Crystal; Symmetry; System; Theory; Remark; Formation energy [eV]
TiMo₃S₆Te₂; P1; neutral molybdenum-site vacancy (V_Mo) (site 3 of 3), 24-atom cell, chemical potentials of the pure elements; DFT-LDA; doubtful: it includes the strain energy of another functional's geometry; 6.30
Ba₂Au₃Sn₄Ge; P4̄m2; neutral barium-site vacancy (V_Ba), 30-atom cell, chemical potentials of the pure elements; DFT-LDA; doubtful: it includes the strain energy of another functional's geometry; 3.77
CsBeBr₃; C2/m; neutral beryllium-site vacancy (V_Be), 40-atom cell, chemical potentials of the pure elements; DFT (r2SCAN); -; 4.73
Ba₂SrCr₂O₈; R3m; neutral chromium-site vacancy (V_Cr) (site 1 of 2), 26-atom cell, chemical potentials of the pure elements; r²SCAN+rVV10; -; 11.68
Cs₂InCrBr₆; Fm3̄m; neutral oxygen at an interstitial site (Oᵢ), 30-atom cell, chemical potentials of the pure elements; hybrid DFT (HSE06); not the ground state; -1.16
beta-InSe; -; neutral lithium at an interstitial site (Liᵢ), Se-rich limit, 32-atom supercell; r²SCAN+rVV10; doubtful: it includes the strain energy of another functional's geometry; -0.71
HgZnS₂; Pm; neutral sulfur-site vacancy (V_S) (site 4 of 6), 24-atom cell, chemical potentials of the pure elements; hybrid DFT (HSE06); doubtful: it includes the strain energy of another functional's geometry; 2.28
BaB₂SiSe₆; P1; neutral selenium-site vacancy (V_Se) (site 1 of 6), 30-atom cell, chemical potentials of the pure elements; MS1; doubtful: it includes the strain energy of another functional's geometry; 2.03
Ba2Pt3PdGa4; C222; neutral Pd-on-Ga antisite (site 1 of 3), 30-atom cell, from the pure elements; PET-MAD-S 1.6 (machine-learned potential); -; 0.62
LaFe₂Ga₉; P6/mmm; neutral interstitial gallium (Gaᵢ), 24-atom cell, chemical potentials of the pure elements; hybrid DFT (HSE06); doubtful: it includes the strain energy of another functional's geometry; 1.54
BaCaAu₂; Fm3̄m; neutral calcium on the gold site (Ca_Au), 32-atom cell, chemical potentials of the pure elements; GAM; doubtful: it includes the strain energy of another functional's geometry; 2.34
Sr₂Pt₃AuAs₄; P4̄m2; neutral strontium on the gold site (Sr_Au), 40-atom cell, chemical potentials of the pure elements; DFT (r2SCAN); -; -0.50
NaTi₅Se₈; C2/m; neutral titanium-site vacancy (V_Ti) (site 3 of 3), 28-atom cell, chemical potentials of the pure elements; hybrid DFT (HSE06); doubtful: it includes the strain energy of another functional's geometry; 2.28
FeIr₂Rh; Pmm2; neutral iridium-site vacancy (V_Ir) (next to 4 Fe, 6 Ir and 2 Rh), 32-atom cell, chemical potentials of the pure elements; BEEF-vdW; "not the ground state; doubtful: it includes the strain energy of another functional's geometry"; 1.55
KRhTe₂; R3̄m; neutral tellurium on the rhodium site (Te_Rh), 28-atom cell, chemical potentials of the pure elements; DFT (PBEsol); -; 1.93
In₂GaAl₃Sb₆; P4̄m2; neutral indium-site vacancy (V_In), 24-atom cell, chemical potentials of the pure elements; hybrid DFT (HSE06); doubtful: it includes the strain energy of another functional's geometry; 3.28
YbPd₂Si₂; I4/mmm; neutral silicon-site vacancy (V_Si), 25-atom cell, chemical potentials of the pure elements; DFT (r2SCAN); -; 1.93
In₈Te₄Se₃S; P3m1; neutral tellurium on the selenium site (Te_Se) (site 2 of 3), 48-atom cell, chemical potentials of the pure elements; HSE06+D3(BJ); doubtful: it includes the strain energy of another functional's geometry; 0.19
Ga₂Al₅PAs₆; Cm; neutral phosphorus on the gallium site (P_Ga) (next to 4 As), 28-atom cell, chemical potentials of the pure elements; hybrid DFT (HSE06); doubtful: it includes the strain energy of another functional's geometry; 3.00
IrNiGe₂Si₂; R3̄m; neutral nickel-site vacancy (V_Ni), 24-atom cell, chemical potentials of the pure elements; PET-OMat-S (machine-learned potential); -; 1.89
Al3PAs2; Pm; neutral P-on-Al antisite (site 3 of 6), 48-atom cell, from the pure elements; DFT (r2SCAN); -; 3.25
Mg₁₂In₃Bi; P4/mmm; neutral bismuth on the magnesium site (Bi_Mg) (site 5 of 5), 32-atom cell, chemical potentials of the pure elements; PET-OMAD-S (machine-learned potential); -; 0.13
In2Al3PAs4; I-4m2; neutral Al vacancy (next to 2 As and 2 P), 30-atom cell, from the pure elements; DFT (PBEsol); -; 4.24
ZrPdZn₁₁; P1̄; neutral palladium on the zinc site (Pd_Zn) (next to 1 Pd, 9 Zn and 2 Zr), 26-atom cell, chemical potentials of the pure elements; DFT (PBEsol); -; -0.69
FePtCu; Imm2; neutral platinum-site vacancy (V_Pt), 27-atom cell, chemical potentials of the pure elements; DFT (PBEsol); -; 2.36
Pt₂Pd₅; C2/m; neutral platinum-site vacancy (V_Pt), Pd-rich limit, 28-atom supercell; hybrid DFT (HSE06); doubtful: it includes the strain energy of another functional's geometry; 1.22
TiW₂MoAl₁₂; Pmm2; neutral molybdenum on the tungsten site (Mo_W) (site 2 of 2), 32-atom cell, chemical potentials of the pure elements; rev-vdW-DF2; doubtful: it includes the strain energy of another functional's geometry; -0.67
Mg₂GeO₄; Fddd; neutral magnesium-site vacancy (V_Mg), 28-atom cell, chemical potentials of the pure elements; hybrid DFT (HSE06); doubtful: it includes the strain energy of another functional's geometry; 9.85
Hf₃ZrN; Pm3̄m; neutral hafnium-site vacancy (V_Hf), 35-atom cell, chemical potentials of the pure elements; DFT (PBEsol); -; 3.81
In₃Ga₅Se₆S₂; P3m1; neutral gallium on the indium site (Ga_In) (site 3 of 3), 48-atom cell, chemical potentials of the pure elements; HSE06+D3(BJ); doubtful: it includes the strain energy of another functional's geometry; -0.26
HfTaNbC₃; P4mm; neutral hafnium-site vacancy (V_Hf) (site 1 of 2), 48-atom cell, chemical potentials of the pure elements; DFT (r2SCAN); -; 7.05
CsAg₃F₆; P1; neutral interstitial silver (Agᵢ), 30-atom cell, chemical potentials of the pure elements; DFT (r2SCAN); doubtful: the cells may be in different spin or electronic states, so their differences needn't come from the stated change; -0.29